- monoclinic ZrO2 in P21/c, interstitial Zr, charge +1, spin 1/2, about C1 symmetry, nucleus: Zr with 7 O at 2.13 to 2.29 Å and 1 Zr at 2.76 Å, 2.76 Å from the atom with the most spin: HSE06 (remark: hardly checked against measurements for such a metal; much of the isotropic part may be the PAW potential's error; the isotropic part is numerically unsure by about 3 MHz; the orbital term is left out, and may be large; the isotropic part lacks core polarization) A(⁹¹Zr) principal value (smallest in magnitude) -7.76 MHz, intermediate-magnitude principal value of the ⁹¹Zr hyperfine tensor 8.51 MHz, largest-magnitude principal value of the ⁹¹Zr hyperfine tensor -42.2 MHz
- HfZrO4 in Pc, vacancy of Zr, polar orthorhombic phase, Hf and Zr in alternate (001) planes, charge -3, spin 1/2, about C1 symmetry, nucleus: Zr with 7 O at 2.03 to 2.28 Å, 3.2 Å from the atom with the most spin: HSE06 (remark: this charge is never the stable one; the isotropic part is numerically unsure by about 3 MHz; the isotropic part lacks core polarization) A(⁹¹Zr) principal value (smallest in magnitude) 1.52 MHz, intermediate-magnitude principal value of the ⁹¹Zr hyperfine tensor 1.87 MHz, largest-magnitude principal value of the ⁹¹Zr hyperfine tensor 2.05 MHz